Calculated properties

amorphous InGaZnO4, O atom (bonded to 1 In, 1 Ga and 1 Zn; 3.01 Å from the defect) at an O vacancy (charge 0; the missing O was bonded to 3 In and 1 Ga; nearest metals Ga at 1.4 Å, In at 1.9 Å, In at 2.2 Å, In at 2.6 Å and Ga at 3.4 Å) / DFT (r2SCAN) (remark: such values missed their lab check; a learned potential made the glass) / ¹⁷O QCC (C_Q): 5.91 MHz / asymmetry parameter of the nuclear quadrupole interaction: 0.23